Task: estimate the HSE06 hybrid DFT result for a defect pair of an interstitial hydrogen atom and nitrogen replacing oxygen (H_i–N_O) in α-quartz SiO2 (charge +1, spin 1/2, about C1 symmetry, nucleus: O with 2 Si at 1.59 to 1.63 Å, 2.62 Å from the atom with the most spin).
Answer: ¹⁷O isotropic hyperfine coupling constant -6.30 MHz, ¹⁷O dipolar hyperfine coupling T (A∥ = a_iso + 2T) -4.26 MHz, ¹⁷O quadrupole coupling constant -5.13 MHz, quadrupolar asymmetry parameter ηQ 0.17, net spin within the atom's Voronoi cell 0.021 electrons and integrated s spin density inside the atomic PAW sphere 0.001 electrons

Q: What does r2SCAN on HSE06 geometries give for F on O's site in alpha-Al2O3 [R-3c] (charge 0, spin 1/2, about C2 symmetry, nucleus: O with 4 Al at 1.82 to 2.03 Å, 1.99 Å from the atom with the most spin, mean of 2 alike) (remark: this charge is never the stable one; in a test radical the isotropic part was over 25% off the all-electron value)?
A: The ¹⁷O isotropic hyperfine coupling constant is -158 MHz and the ¹⁷O dipolar hyperfine coupling T (A∥ = a_iso + 2T) is -9.80 MHz.